{"compound": "Rh5Te8", "space_group": "P-3m1", "system": "Cl_Te center (3-fold site), sublattice concentration 1/16", "method": "HLE17", "density of states within about 0.4 eV of the Fermi level [states/eV per atom]": 0.550}